Simulation summary

When a (11-20)-oriented Ti₂PtCuAl₂ surface in No. 187 (slab thickness = 6.5 Å) is calculated with hybrid DFT (HSE06) (remark: doubtful: it includes the strain energy of another functional's geometry), the surface formation energy is 1.97 J/m².